Calculations on cubic As1 Fe4 (space group Pm3̄m, No. 221) with r2SCAN meta-GGA yield a density of electronic states g(E) within roughly 0.2 eV on either side of the Fermi level of 0.818 states/eV per atom, a spin polarisation of the electronic states near the Fermi level of -80.61 % and a maximum site-projected spin moment of 3.386 μ_B.
Calculations on tetragonal N5 Nb1 Zr4 (space group I4/mmm, No. 139) with DFT-LDA yield a density of electronic states g(E) within roughly 0.2 eV on either side of the Fermi level of 0.347 states/eV per atom.
With DFT (PBEsol), we obtain for tetragonal Al2 Co1 Mn1 (space group P4/mmm, No. 123) a density of electronic states g(E) within roughly 0.2 eV on either side of the Fermi level of 0.650 states/eV per atom, an average v_F of 3.075 10⁵ m/s, a spin polarisation of the electronic states near the Fermi level of -64.31 % and a maximum site-projected spin moment of 1.546 μ_B.
With LAK, we obtain for trigonal Mo1 Re1 S2 Te2 (space group P3m1, No. 156) a density of electronic states g(E) within roughly 0.2 eV on either side of the Fermi level of 0.502 states/eV per atom.
With DFT (PBE), we obtain for orthorhombic B4 Co1 Mn1 (space group Pmm2, No. 25) a density of electronic states g(E) within roughly 0.2 eV on either side of the Fermi level of 0.264 states/eV per atom.
Calculations on Ta2CrN3 (space group P-62m) (at 3 GPa) with LAK yield a density of electronic states g(E) within roughly 0.2 eV on either side of the Fermi level of 0.229 states/eV per atom, a spin polarisation of the electronic states near the Fermi level of 54.87 % and a maximum site-projected spin moment of 2.184 μ_B.
With DFT (PBE), we obtain for tetragonal O6 Pb1 Ru2 Sr1 (space group I4̄2m, No. 121) (-0.5% biaxial strain in the (001) plane) a density of electronic states g(E) within roughly 0.2 eV on either side of the Fermi level of 0.474 states/eV per atom, a spin polarisation of the electronic states near the Fermi level of -34.46 %, a maximum site-projected spin moment of 0.973 μ_B, a strain energy of 0.504 meV atom⁻¹ and an average in-plane normal stress (+ tensile, − compressive) of -1.271 GPa.
Calculations on rhombohedral C3 Sn2 (space group R3m, No. 160) with rev-vdW-DF2 yield a density of electronic states g(E) within roughly 0.2 eV on either side of the Fermi level of 0.156 states/eV per atom.